First-principles data

With PBEsol ΔSCF on r2SCAN geometries, we obtain for a Cu–Sn defect pair (Cuᵢ–Sn_Si) in diamond cubic Si (charge +1, atom: Cu with 9 Si at 2.43 to 2.78 Å and 1 Sn at 2.77 Å, part of the defect) (remark: such values missed their lab check, which had only other elements; one k-point can split like atoms by about 0.3 eV) a ΔEB(Cu 2p) relative to Cu_i (q = +1) of -0.07 eV.

Calculations on an O vacancy defect (Vac_O) in cuprite (Cu₂O) (charge 0, atom: Cu with 1 O at 1.94 Å and 3 Cu at 2.43 to 2.44 Å, 1.5 Å from the defect) with PBEsol ΔSCF on r2SCAN geometries (remark: such values missed their lab check, which had only other elements) yield a Cu 2p BE shift vs. pristine crystal of -0.09 eV.